the gas-phase dissociation MnF2⁺ → MnF + F⁺ by ωB97M-V//ωB97X-D3(BJ) (remark: not checked against measurements) -> dissociation energy (T = 0 K) 11.89 eV